Calculated properties

Formula	Space group	Method	Remark	Result
CoRuAlSi	P4/nmm	r2SCAN	the magnetic order is undecided	maximum local moment m_max 0.70 μB; μ_0M_s 0.12 T; abs(P(E_F)) 23 %; energetic preference for ferromagnetism over the lowest-lying alternative ordering 2.5 meV per magnetic atom
K₈Gd₈O₁₃N₃H₃	R-3m	r2SCAN	the magnetic order is undecided	maximum local moment m_max 6.89 μB; μ_0M_s 0.15 T; energetic preference for ferromagnetism over the lowest-lying alternative ordering -4 meV per magnetic atom
Ni6SiTe2	I4mm	r²SCAN+rVV10	the magnetic order is undecided	maximum local moment m_max 0.12 μB; μ_0M_s 0.03 T; abs(P(E_F)) 5 %; energetic preference for ferromagnetism over the lowest-lying alternative ordering 1 meV per magnetic atom
TcSi₂₃O₄₄(BO₃)	P1	r2SCAN	the magnetic order is undecided	maximum local moment m_max 2.40 μB; μ_0M_s 0.05 T; energetic preference for ferromagnetism over the lowest-lying alternative ordering 0.0 meV per magnetic atom
Cr2GeC	Cmcm	r2SCAN	-	maximum local moment m_max 2.67 μB; μ_0M_s 0.00 T; abs(P(E_F)) 0.00 %; energetic preference for ferromagnetism over the lowest-lying alternative ordering -77 meV per magnetic atom
CrZr₂VN₄	Imma	r2SCAN	-	maximum local moment m_max 2.25 μB; μ_0M_s 0.28 T; abs(P(E_F)) 44 %; energetic preference for ferromagnetism over the lowest-lying alternative ordering -24 meV per magnetic atom
IrOs₂O₆	P4₂/mnm	r2SCAN	the magnetic order is undecided	maximum local moment m_max 0.29 μB; μ_0M_s 0.00 T; abs(P(E_F)) 0.00 %; energetic preference for ferromagnetism over the lowest-lying alternative ordering -4 meV per magnetic atom
Pd₃₈Zn₆As	Amm2	r2SCAN	the magnetic order is undecided	maximum local moment m_max 0.16 μB; μ_0M_s 0.06 T; abs(P(E_F)) 22 %; energetic preference for ferromagnetism over the lowest-lying alternative ordering 0.0 meV per magnetic atom